Simulation summary

According to r2SCAN meta-GGA, MgCu2-type YFe$_{2}$ has a V$_{zz}$(Y) of 0.00 ×10²¹ V/m², a V$_{zz}$(Fe) of -5.34 ×10²¹ V/m² and a η$_{Q}$(Fe) of 0.00.

According to r2SCAN meta-GGA, Pt$_{3}$Bi$_{2}$ (Ibam) has a L* value of 79, a CIELAB a* (+ red, − green) of 2, a b* value of 2 and a chroma C* of 3.

At the r2SCAN meta-GGA level, Mg$_{2}$ZrRh$_{3}$ (P$\bar{3}$m1) shows a Zr 4d PDOS at E$_{F}$ (states/eV/Zr atom) of 0.31 and a Rh 4d PDOS at E$_{F}$ (states/eV/Rh atom) of 0.20.

According to r2SCAN+rVV10, La$_{2}$Pd$_{2}$Bi (P4/mbm) has a shear modulus μ of 22.1 GPa, a Young modulus of 60.8 GPa, a Poisson ratio (ν) of 0.37, a density ρ of 9.27 g cm⁻³, a bulk modulus of 80.6 GPa and an elastic anisotropy index Aᵁ of 0.28.

At the r2SCAN meta-GGA level, Sr$_{2}$MgAg$_{3}$Ga$_{4}$ (P$\bar{4}$m2) shows a wavelength of the dip in reflectivity of 440 nm and a dip reflectance of 41 %.

At the r2SCAN meta-GGA level, Au2SnBi (Pm) shows an imaginary part of the dielectric constant due to interband transitions at 3 eV of 11 and an imaginary part of the dielectric constant due to interband transitions at 5 eV of 4.8.

According to r2SCAN meta-GGA, CrNb4C2S4 (P2/m) has a V/N of 15.0 A^3/atom.

According to r2SCAN+rVV10, the 119Sn Mössbauer spectrum of AlSn$_{4}$S$_{6}$ (Cc) has a site-averaged isomer shift δ$_{IS}$ (CaSnO$_{3}$ or SnO$_{2}$ reference) of 3.19 mm/s.

According to r2SCAN+rVV10, Rb$_{3}$LiNp$_{3}$S$_{8}$ (R$\bar{3}$m) has an E$_{f}$ of -1.71 eV/atom.

According to r2SCAN meta-GGA, Ru4Ga3B2 (P4/mmm) has a mean Bader effective charge Q$_{B}$ of Ru of -0.37 e, a mean Bader effective charge Q$_{B}$ of Ga of 0.62 e and a mean Bader effective charge Q$_{B}$ of B of -0.18 e.

According to r2SCAN meta-GGA, BiMgTi(PO4)3 (R3c) has a ratio of bulk modulus to shear modulus of 1.78, a longitudinal elastic wave velocity (v$_{l}$) of 6.69 km s⁻¹, a transverse elastic wave velocity v$_{t}$ of 3.79 km s⁻¹, an average sound velocity of 4.22 km s⁻¹, a θ$_{Debye}$ of 542 K and a lower limit of lattice thermal conductivity of 1.5 W/mK.

According to r2SCAN+U, TlFeCrF$_{6}$ (Cc) has an E$_{f}$ of -2.63 eV/atom.